DFT results

compound & space group & case & method & result \\
\hline
CsF$_{14}$NO$_2$W$_2$(01-2) surface & No. 2 & - & r²SCAN+rVV10 & ionization energy 8.7 eV \\
PtSiS & P213 & temperature: 300 & HSE06 & lattice thermal conductivity in its best direction at 300 K by the Boltzmann equation in HSE06 47.19 W/(m K); mean lattice thermal conductivity with one isotope of each element at 300 K by the Boltzmann equation in HSE06 48.57 W/(m K); share of the heat-carrying phonons' scattering that is by four-phonon collisions at 300 K by the Boltzmann equation in HSE06 3.5 %; free path beyond which half of the heat is carried at 300 K by the Boltzmann equation in HSE06 261.7 nm; lattice thermal conductivity along a at 300 K by the Boltzmann equation in HSE06 47.19 W/(m K); lattice thermal conductivity along b at 300 K by the Boltzmann equation in HSE06 47.19 W/(m K) \\